First-principles data

Formula & Symmetry & Case & Functional & Enthalpy relative to the P42/mnm structure [meV/atom] \\
\hline
tetragonal C1 Se2 & P4_2/mnm & P = 2 GPa, starting from P41212 & r²SCAN+D3(BJ) & -3.70 \\